First-principles data

BaBi2Ta2O9 [I4/mmm], holes | r2SCAN+SOC | (S²σ/τ)_max at T = 300 K: 8.1 ×10¹⁰ W/(m K² s) | (S²σ/τ)_max at T = 600 K: 17 ×10¹⁰ W/(m K² s) | (S²σ/τ)_max at T = 900 K: 26 ×10¹⁰ W/(m K² s)
Sr2Zn2O2TeSe [P3m1], holes | r2SCAN+SOC | (S²σ/τ)_max at T = 300 K: 4.3 ×10¹⁰ W/(m K² s) | (S²σ/τ)_max at T = 600 K: 7.4 ×10¹⁰ W/(m K² s) | (S²σ/τ)_max at T = 900 K: 10 ×10¹⁰ W/(m K² s)
PrBi₂O₄Br [P4/mmm], p-type transport | hybrid DFT (HSE06) | (S²σ/τ)_max at T = 300 K: 10 ×10¹⁰ W/(m K² s) | (S²σ/τ)_max at T = 600 K: 32 ×10¹⁰ W/(m K² s) | (S²σ/τ)_max at T = 900 K: 51 ×10¹⁰ W/(m K² s)
ordered Sr₀.₅Ca₁.₅Sn [Pmc2₁], free carriers (electrons) | HSE06+SOC | maximum power factor divided by relaxation time at 300 K with a Seebeck coefficient magnitude of at least 100 μV/K: 9.1 ×10¹⁰ W/(m K² s)
SrAl₂Ge₂O₈ [P3̄], p-type transport | HSE06+SOC (remark: The holes are so heavy that they may hop rather than move in bands, which the calculation assumes) | (S²σ/τ)_max at T = 300 K: 7.0 ×10¹⁰ W/(m K² s) | (S²σ/τ)_max at T = 600 K: 7.2 ×10¹⁰ W/(m K² s) | (S²σ/τ)_max at T = 900 K: 9.4 ×10¹⁰ W/(m K² s)
Ba2Bi2O2Se3 [C2/m], electrons | r2SCAN+SOC (remark: The undoped crystal's own electrons and holes change the coefficient by 10 μV/K or more up to 10¹⁸ per cm³ at 900 K, and the second set's often at heavier doping and lower temperature too. Those values hang on the gap, and on giving electrons and holes the same relaxation time. r2SCAN usually makes a gap too narrow. HSE06 gives these bands a gap of 1.42 eV) | (S²σ/τ)_max at T = 300 K: 15 ×10¹⁰ W/(m K² s) | (S²σ/τ)_max at T = 600 K: 27 ×10¹⁰ W/(m K² s) | (S²σ/τ)_max at T = 900 K: 33 ×10¹⁰ W/(m K² s)
Ba₃P₄ [Fdd2], p-type transport | HSE06+SOC | maximum power factor divided by relaxation time at 300 K with a Seebeck coefficient magnitude of at least 100 μV/K: 8.1 ×10¹⁰ W/(m K² s)
CaGaTaO₅ [C2/c], p-type transport | r2SCAN+SOC | (S²σ/τ)_max at T = 300 K: 14 ×10¹⁰ W/(m K² s) | (S²σ/τ)_max at T = 600 K: 26 ×10¹⁰ W/(m K² s) | (S²σ/τ)_max at T = 900 K: 31 ×10¹⁰ W/(m K² s)